{"compound": "SiO₂ (amorphous, surface OH: 4.1 nm⁻²)", "system": "band of the twist of CH2 bonded to C and Si (mixed with the rock of CH3 bonded to C; one mode per cell) at the reacting site before the step O-H* + O-Si(nPr)Cl2* → (O)2Si(nPr)Cl* + HCl (earlier: Si(nPr)Cl3 binds at O-H and loses Cl as HCl), 1.5 nm² supercell", "method": "PBEsol", "remark": "not checked against measurements; one small patch, and a learned potential made the glass", "infrared intensity (per cell, field normal to the surface) [km/mol]": 13}
{"compound": "bare Ru(0001)", "system": "band of the antisymmetric deformation of CH3 bonded to three Ru (2 modes per cell) at the reacting site after the step InMe3 → InMe2* + Me*, 1.0 nm² cell", "method": "PBEsol", "remark": "not checked against measurements; the product may have lower forms", "infrared intensity (per cell, field normal to the surface) [km/mol]": 0.0}
{"compound": "hydroxylated α-Al2O3(0001), with 15.3 bridging OH per nm²", "system": "band of the rock of CH3 bonded to C (mixed with the twist of CH2 bonded to C and Zn; wag of CH2 bonded to C and Zn; the lower in wavenumber of 2 such; 2 modes per cell) at the reacting site after the step O-SiMe3* + ZnEt2 → O-ZnEt* + SiMe3Et (earlier: SiMe3(NMe2) binds at O-H and loses NMe2 as HNMe2), 1.4 nm² cell", "method": "rev-vdW-DF2", "remark": "not checked against measurements; the product may have lower forms", "infrared intensity (per cell, field normal to the surface) [km/mol]": 0.7}
{"compound": "HfO₂ (amorphous, surface OH: 6.7 nm⁻²)", "system": "band of the Hf-Cl stretch of Cl bonded to Hf (the lower in wavenumber of 2 such; one mode per cell) at the reacting site after the step O-HfCl3* + H2O → O-HfCl2(OH)* + HCl (earlier: HfCl4 binds at O-H and loses Cl as HCl), 1.2 nm² supercell", "method": "rev-vdW-DF2", "remark": "not checked against measurements; one small patch, and a learned potential made the glass; the product may have lower forms; less sure, as it couples to atoms that were held", "infrared intensity (per cell, field normal to the surface) [km/mol]": 4.6}
{"compound": "NH₂/NH-terminated β-Si₃N₄(0001) (6.0 NH₂ nm⁻², 6.0 NH nm⁻²)", "system": "band of the N-H stretch of hydrogen-bonded NH2 bonded to Hf and Si (the higher in wavenumber of 2 such; one mode per cell) at the reacting site after the step N-HfCl(NH2)2* + NH3 → N-Hf(NH2)3* + HCl (earlier: HfCl4 binds at N-H and loses Cl as HCl, then NH3 replaces the grafted group's Cl with NH2, releasing HCl (twice)), 1.5 nm² supercell", "method": "rev-vdW-DF2", "remark": "not checked against measurements; the product may have lower forms", "infrared intensity (per cell, field normal to the surface) [km/mol]": 29}
{"compound": "Si(100)-(2×1), with one OH and one H on each dimer, and every OH on the same side of the row", "system": "band of the Si-H stretch of SiH bonded to three Si (one mode per cell) at the reacting site before the step O-H* + O-HfCl3* → (O)2HfCl2* + HCl (earlier: HfCl4 binds at O-H and loses Cl as HCl), 1.2 nm² cell", "method": "rev-vdW-DF2", "remark": "not checked against measurements", "infrared intensity (per cell, field normal to the surface) [km/mol]": 6.6}
{"compound": "clean (110) surface of molybdenum", "system": "band of the antisymmetric N-H stretch of NH2 bonded to two Mo (one mode per cell) at the reacting site before the step NH2* → NH* + H* (earlier: NH2 is adsorbed alone), 1.1 nm² supercell", "method": "r2SCAN+rVV10", "remark": "not checked against measurements", "infrared intensity (per cell, field normal to the surface) [km/mol]": 0.0}
{"compound": "otherwise H-covered Ge(110)", "system": "band of the bend of GeH bonded to three Ge (4 modes per cell) at the reacting site before the step GeH3* → GeH* + H2(g) (at two bonded surface atoms (Ge-GeH3 and Ge-H)), 1.4 nm² cell", "method": "PBEsol", "remark": "not checked against measurements", "infrared intensity (per cell, field normal to the surface) [km/mol]": 2.0}
{"compound": "amorphous InGaZnO4 with 6.9 OH per nm²", "system": "band of the O-H stretch of weakly hydrogen-bonded OH bonded to Ga and In (one mode per cell) at the reacting site after the step O-SiH2(NEt2)* + H2O → O-SiH2(OH)* + HNEt2 (earlier: SiH2(NEt2)2 binds at O-H and loses NEt2 as HNEt2), 1.2 nm² cell", "method": "PBEsol", "remark": "not checked against measurements; one small patch, and a learned potential made the glass; the product may have lower forms; rough, from few k-points", "infrared intensity (per cell, summed over both in-plane directions) [km/mol]": 240}
{"compound": "clean (111) surface of copper", "system": "band of the rock of CH2 bonded to C and S (mixed with the rock of CH3 bonded to C; one mode per cell) at the reacting site after the step EtSH → SEt* + H* (EtSH dissociates at a bond to H), 0.9 nm² supercell", "method": "rev-vdW-DF2", "remark": "not checked against measurements; the product may have lower forms", "infrared intensity (per cell, field normal to the surface) [km/mol]": 1.2}
{"compound": "bare Rh(111)", "system": "band of the antisymmetric C-H stretch of CH3 bonded to C (the highest in wavenumber of 3 such; 2 modes per cell) at the reacting site after the step ZnEt2 → ZnEt* + Et*, 1.0 nm² cell", "method": "rev-vdW-DF2", "remark": "not checked against measurements; the product may have lower forms", "infrared intensity (per cell, field normal to the surface) [km/mol]": 12}
{"compound": "cubic (zinc-blende) ZnS(110) with H₂S adsorbed two-thirds molecularly and one-third dissociatively as SH and H, at one molecule per surface Zn site", "system": "band of the umbrella of CH3 bonded to Si (3 modes per cell) at the reacting site after the step S-H* + SiMe3(NMe2) → S-SiMe3* + HNMe2, 1.2 nm² supercell", "method": "PBEsol", "remark": "not checked against measurements; the product may have lower forms", "infrared intensity (per cell, field normal to the surface) [km/mol]": 9.7}
{"compound": "clean (111) surface of iridium", "system": "band of the Mo-Cl stretch of Cl bonded to Mo (one mode per cell) at the reacting site after the step MoO2Cl2 → MoOCl2* + O*, 1.0 nm² supercell", "method": "rev-vdW-DF2", "remark": "not checked against measurements; the product may have lower forms", "infrared intensity (per cell, field normal to the surface) [km/mol]": 33}
{"compound": "hydroxyl-covered wurtzite-type ZnO(0001) with 5.6 bridged OH groups per nm²", "system": "band of the bend of OH bonded to Mo and Zn (mixed with the Mo-O stretch of OH bonded to Mo and Zn; the lower in wavenumber of 2 such; one mode per cell) at the reacting site after the step O-H* + MoO2Cl2 → O-MoO2Cl* + HCl, 1.1 nm² supercell", "method": "r2SCAN+rVV10", "remark": "not checked against measurements; the slab has an unscreened polarization field; the product may have lower forms", "infrared intensity (per cell, field normal to the surface) [km/mol]": 20}